DFT results

[scalar-relativistic LDA] Ar–Te pair (neutral atoms, isolated), zero of energy at infinitely separated atoms, lowest electronic state obtained (remark: not checked against measurements): interaction energy (1.2 Å apart) = 77.54 eV, interaction energy (1.3 Å apart) = 52.36 eV, interaction energy (1.4 Å apart) = 35.02 eV, interaction energy (1.5 Å apart) = 23.25 eV, interaction energy (1.6 Å apart) = 15.35 eV, interaction energy (1.8 Å apart) = 6.589 eV
[scalar-relativistic LDA] an isolated pair of neutral C and Ta atoms, lowest electronic state found, relative to the separate atoms (remark: not checked against measurements; lacks spin-orbit coupling, which matters here): interaction energy (1.4 Å apart) = -3.335 eV, interaction energy (1.5 Å apart) = -5.623 eV
[scalar-relativistic Hartree-Fock] N–Os pair (neutral atoms, isolated), zero of energy at infinitely separated atoms, lowest electronic state obtained (remark: not checked against measurements): interaction energy (0.2 Å apart) = 8344.9 eV, interaction energy (0.25 Å apart) = 5118.2 eV, interaction energy (0.3 Å apart) = 3336.2 eV, interaction energy (0.35 Å apart) = 2236.2 eV, interaction energy (0.4 Å apart) = 1542.2 eV, interaction energy (0.45 Å apart) = 1096.2 eV
[scalar-relativistic Hartree-Fock] an isolated pair of neutral Ge and La atoms, lowest electronic state found, relative to the separate atoms (remark: not checked against measurements): interaction energy (1.3 Å apart) = 65.71 eV, interaction energy (1.4 Å apart) = 44.87 eV, interaction energy (1.5 Å apart) = 30.41 eV, interaction energy (1.6 Å apart) = 20.48 eV, interaction energy (1.8 Å apart) = 9.026 eV, interaction energy (2 Å apart) = 3.542 eV
[scalar-relativistic ωB97M-V] O–Na pair (neutral atoms, isolated), zero of energy at infinitely separated atoms, lowest electronic state obtained (remark: not checked against measurements): interaction energy (1.3 Å apart) = 4.141 eV, interaction energy (1.4 Å apart) = 1.374 eV, interaction energy (1.5 Å apart) = -0.376 eV, interaction energy (1.6 Å apart) = -1.443 eV
[scalar-relativistic Hartree-Fock] Ag–I pair (neutral atoms, isolated), zero of energy at infinitely separated atoms, lowest electronic state obtained (remark: not checked against measurements): interaction energy (0.35 Å apart) = 9238.8 eV, interaction energy (0.4 Å apart) = 6423.0 eV, interaction energy (0.45 Å apart) = 4667.2 eV, interaction energy (0.5 Å apart) = 3475.3 eV, interaction energy (0.6 Å apart) = 1979.9 eV, interaction energy (0.7 Å apart) = 1152.4 eV
[scalar-relativistic MP2] H–Rb pair (neutral atoms, isolated), zero of energy at infinitely separated atoms, lowest electronic state obtained (remark: not checked against measurements; less sure, as one determinant describes the pair poorly): interaction energy (0.7 Å apart) = 39.60 eV
[scalar-relativistic r2SCAN] Li–Zn pair (neutral atoms, isolated), zero of energy at infinitely separated atoms, lowest electronic state obtained (remark: not checked against measurements): interaction energy (0.7 Å apart) = 72.05 eV, interaction energy (0.8 Å apart) = 44.30 eV, interaction energy (0.9 Å apart) = 28.34 eV, interaction energy (1 Å apart) = 18.95 eV, interaction energy (1.1 Å apart) = 13.17 eV, interaction energy (1.2 Å apart) = 9.419 eV
[scalar-relativistic ωB97M-V] Se–Hg pair (neutral atoms, isolated), zero of energy at infinitely separated atoms, lowest electronic state obtained (remark: not checked against measurements): interaction energy (0.35 Å apart) = 9328.3 eV, interaction energy (0.4 Å apart) = 6434.2 eV, interaction energy (0.45 Å apart) = 4544.3 eV, interaction energy (0.5 Å apart) = 3237.1 eV, interaction energy (0.6 Å apart) = 1716.8 eV, interaction energy (0.7 Å apart) = 986.3 eV
[scalar-relativistic CCSD(T)] an isolated pair of neutral Na and Kr atoms, lowest electronic state found, relative to the separate atoms (remark: not checked against measurements): interaction energy (3 Å apart) = 0.143 eV, interaction energy (3.25 Å apart) = 0.087 eV, interaction energy (3.5 Å apart) = 0.052 eV
[scalar-relativistic PBE0] Si–Re pair (neutral atoms, isolated), zero of energy at infinitely separated atoms, lowest electronic state obtained (remark: not checked against measurements): interaction energy (0.25 Å apart) = 9796.3 eV, interaction energy (0.3 Å apart) = 6237.1 eV, interaction energy (0.35 Å apart) = 4177.8 eV, interaction energy (0.4 Å apart) = 2906.5 eV, interaction energy (0.45 Å apart) = 2067.0 eV, interaction energy (0.5 Å apart) = 1489.5 eV
[scalar-relativistic MP2] homonuclear pair of neutral ruthenium atoms in isolation, zero of energy at infinitely separated atoms, lowest electronic state obtained (remark: not checked against measurements; less sure, as one determinant describes the pair poorly): interaction energy (0.45 Å apart) = 3810.9 eV, interaction energy (1.3 Å apart) = 33.68 eV